Computed values

Task: estimate the r2SCAN result for the (101) surface of Ta4Fe3CoSi4 [Pm] (slab: large).
Answer: energy of hydrogen adsorption with the regularized-restored SCAN (r²SCAN) functional -1.06 eV

Q: What does r2SCAN give for Cu₃O [P-31m, No. 162] (slab: large)?
A: The energy of hydrogen adsorption with the regularized-restored SCAN (r²SCAN) functional is -1.08 eV, the energy of oxygen adsorption with the regularized-restored SCAN (r²SCAN) functional is 0.79 eV and the r²SCAN adsorption energy difference ΔE_H* − ΔE_O* is -1.87 eV.

Q: What does r2SCAN give for the (010) surface of Zr2Si3As [Cmcm] (slab: large)?
A: The energy of hydrogen adsorption with the regularized-restored SCAN (r²SCAN) functional is -0.39 eV, the CO adsorption energy (r2SCAN) is -0.64 eV and the ΔE(H*) − ΔE(CO*) computed with r2SCAN is 0.26 eV.

Q: What does r2SCAN give for the (210) surface of MnFeGe [Pnma] (slab: large)?
A: The energy of hydrogen adsorption with the regularized-restored SCAN (r²SCAN) functional is -0.71 eV.

Q: What does r2SCAN give for Hf [P6/mmm, No. 191] (remark: −0.86 eV on another face)?
A: The energy of hydrogen adsorption with the regularized-restored SCAN (r²SCAN) functional is -1.28 eV.

Task: estimate the r2SCAN result for the (10-10) surface of nickeline (NiAs) [P63/mmc] (slab: large).
Answer: energy of hydrogen adsorption with the regularized-restored SCAN (r²SCAN) functional 0.00 eV, CH₃ adsorption energy (r2SCAN) 0.82 eV and ΔE(H*) − ΔE(CH₃*) computed with r2SCAN -0.82 eV

Q: What does r2SCAN give for the (001) Ti₈Ta₃C₁₁ surface [I4/mmm, No. 139] (slab: large)?
A: The energy of hydrogen adsorption with the regularized-restored SCAN (r²SCAN) functional is 0.43 eV.

Q: What does r2SCAN give for the (0001) Ba₂IrCu surface [R3m, No. 160]?
A: The energy of hydrogen adsorption with the regularized-restored SCAN (r²SCAN) functional is -0.48 eV, the CO adsorption energy (r2SCAN) is -0.58 eV and the ΔE(H*) − ΔE(CO*) computed with r2SCAN is 0.10 eV.

Task: estimate the r2SCAN result for the (0001) MgTa₂B₆ surface [P6/mmm, No. 191] (slab: large).
Answer: energy of hydrogen adsorption with the regularized-restored SCAN (r²SCAN) functional -0.70 eV, energy of nitrogen adsorption with the regularized-restored SCAN (r²SCAN) functional 0.27 eV and r²SCAN adsorption energy difference ΔE_H* − ΔE_N* -0.98 eV

Q: What does r2SCAN give for the (114) surface of LiAu7 [I4/mmm] (slab: large)?
A: The energy of hydrogen adsorption with the regularized-restored SCAN (r²SCAN) functional is -0.08 eV, the energy of oxygen adsorption with the regularized-restored SCAN (r²SCAN) functional is 1.73 eV and the r²SCAN adsorption energy difference ΔE_H* − ΔE_O* is -1.81 eV.

Task: estimate the r2SCAN result for the (001) surface of CuIn2Sn2 [P4bm] (slab: large).
Answer: energy of hydrogen adsorption with the regularized-restored SCAN (r²SCAN) functional 0.44 eV

Task: estimate the r2SCAN result for the (131) surface of Mg2FeTi3N6 [C2/m] (slab: large).
Answer: energy of hydrogen adsorption with the regularized-restored SCAN (r²SCAN) functional -0.48 eV, OH adsorption energy (r2SCAN) -0.44 eV and ΔE(H*) − ΔE(OH*) computed with r2SCAN -0.04 eV

Q: What does r2SCAN give for the (001) Ta₃Fe₂Ru₂ surface [I4/mmm, No. 139] (slab: large)?
A: The energy of hydrogen adsorption with the regularized-restored SCAN (r²SCAN) functional is -0.59 eV.

Q: What does r2SCAN give for the (100) Mn₂FeRu₅ surface [Amm2, No. 38] (slab: large)?
A: The energy of hydrogen adsorption with the regularized-restored SCAN (r²SCAN) functional is -0.77 eV, the OH adsorption energy (r2SCAN) is -0.84 eV and the ΔE(H*) − ΔE(OH*) computed with r2SCAN is 0.07 eV.